| crystal | symmetry | system | theory | remark | result |
|---|---|---|---|---|---|
| dititanium nitride (Ti<sub>2</sub>N) | P4<sub>2</sub>/mnm | bromine interstitial defect, energetically preferred site, Br with 8 Ti and 4 N neighbors | r²SCAN | rough, from a coarse k-mesh | relaxation volume ΔV<sub>rel</sub> 15.1 Å^3 |
| MgO | Fm-3m | interstitial Pd, in the lowest form on its migration path | GGA-PBEsol | not checked against measurements | V<sub>rel</sub> (q = +2, E<sub>F</sub> = VBM) 31.8 Å^3; Ω<sub>rel</sub> for q = +2 with E<sub>F</sub> at the conduction-band minimum 51.4 Å^3 |
| disilicon dinitride oxide (Si<sub>2</sub>N<sub>2</sub>O) | Cmc2<sub>1</sub> | scandium incorporated on the silicon sublattice, most favourable atomic arrangement for each defect charge | DD-r²SCAN | not checked against measurements | V<sub>rel</sub> (q = -1, E<sub>F</sub> = VBM) 14.9 Å^3; Ω<sub>rel</sub> for q = -1 with E<sub>F</sub> at the conduction-band minimum 4.7 Å^3; slope of defect formation energy vs. (001) biaxial tensile strain, charge state -1, Fermi level at VBM -261 meV/%; strain coefficient of the formation energy for uniaxial stress along [100], tension positive, charge state q = -1, E<sub>F</sub> = VBM -149 meV/% |
| wurtzite beryllium monoxide | P6<sub>3</sub>mc | pair made of lithium incorporated on the beryllium sublattice and fluorine incorporated on the oxygen sublattice, most favourable atomic arrangement for each defect charge | HSEsol | not checked against measurements | relaxation volume ΔV<sub>rel</sub> of the 0 charge state 4.9 Å^3; slope of the defect formation energy versus biaxial strain in the (001) plane (tensile positive) for charge state 0 -125 meV/%; minimum ∂E<sub>form</sub>/∂ε over orientations, uniaxial tension along [100] with lateral relaxation, charge state 0 -52 meV/%; strain sensitivity of the defect formation energy under [100] uniaxial tensile stress, signed maximum over orientations (q = 0) -44 meV/% |
| alpha-quartz silicon(IV) oxide | P3<sub>2</sub>21 | pair made of a hydrogen interstitial defect and gallium incorporated on the silicon sublattice, most favourable atomic arrangement for each defect charge | HSE | not checked against measurements | V<sub>rel</sub> (q = +1, E<sub>F</sub> = VBM) 9.0 Å^3; Ω<sub>rel</sub> for q = +1 with E<sub>F</sub> at the conduction-band minimum 25.8 Å^3 |
| zircon (ZrSiO<sub>4</sub>) | - | hafnium interstitial defect, in the energetically most favorable arrangement on its migration route | GGA-PBEsol | not checked against measurements | V<sub>rel</sub> (q = +4, E<sub>F</sub> = VBM) 17.3 Å^3; Ω<sub>rel</sub> for q = +4 with E<sub>F</sub> at the conduction-band minimum 33.9 Å^3 |
| CuAu-I ordered InGaAs2 | P-4m2 | Te on As's site next to a vacancy of In, an ordered alloy, in its lowest form at each charge | HSE | not checked against measurements | V<sub>rel</sub> (q = -2, E<sub>F</sub> = VBM) -15.4 Å^3; Ω<sub>rel</sub> for q = -2 with E<sub>F</sub> at the conduction-band minimum -48.7 Å^3; slope of defect formation energy vs. (001) biaxial tensile strain, charge state -2, Fermi level at VBM 154 meV/%; formation energy change per unit tensile strain under uniaxial stress along [100] (tetragonal axes), lowest value over orientations, q = -2, E<sub>F</sub> at the valence band maximum 69 meV/%; strain coefficient of the formation energy (tension positive) for uniaxial loading along [100] of the tetragonal cell with free lateral relaxation, most positive over orientations, charge -2, Fermi level at E<sub>V</sub> 82 meV/% |
| wurtzite GaN | P63mc | Cd on Ga's site next to interstitial Li, in its lowest form at each charge | HSEsol | not checked against measurements | relaxation volume ΔV<sub>rel</sub> of the 0 charge state 12.0 Å^3; slope of the defect formation energy versus biaxial strain in the (001) plane (tensile positive) for charge state 0 -226 meV/%; minimum ∂E<sub>form</sub>/∂ε over orientations, uniaxial tension along [100] with lateral relaxation, charge state 0 -79 meV/%; strain sensitivity of the defect formation energy under [100] uniaxial tensile stress, signed maximum over orientations (q = 0) -70 meV/% |
| wurtzite zinc monoxide | - | pair made of lithium incorporated on the zinc sublattice and indium incorporated on the zinc sublattice, most favourable atomic arrangement for each defect charge | r²SCAN | not checked against measurements | relaxation volume ΔV<sub>rel</sub> of the 0 charge state 3.4 Å^3; slope of the defect formation energy versus biaxial strain in the (001) plane (tensile positive) for charge state 0 -62 meV/%; minimum ∂E<sub>form</sub>/∂ε over orientations, uniaxial tension along [100] with lateral relaxation, charge state 0 -17 meV/%; strain sensitivity of the defect formation energy under [100] uniaxial tensile stress, signed maximum over orientations (q = 0) -14 meV/% |
| molybdenum hemicarbide (Mo<sub>2</sub>C) | Pbcn | fluorine interstitial defect, energetically preferred site, F with 3 Mo and 1 C neighbors | r²SCAN | rough, from a coarse k-mesh | relaxation volume ΔV<sub>rel</sub> 9.9 Å^3 |
| beta-trisilicon tetranitride | - | iron interstitial defect, most favourable atomic arrangement for each defect charge | r²SCAN | not checked against measurements | V<sub>rel</sub> (q = +2, E<sub>F</sub> = VBM) 2.2 Å^3; Ω<sub>rel</sub> for q = +2 with E<sub>F</sub> at the conduction-band minimum 6.8 Å^3 |
| cubic boron monoarsenide | F-43m | manganese interstitial defect, in the energetically most favorable arrangement on its migration route | HSE | not checked against measurements | relaxation volume ΔV<sub>rel</sub> of the 0 charge state 10.9 Å^3 |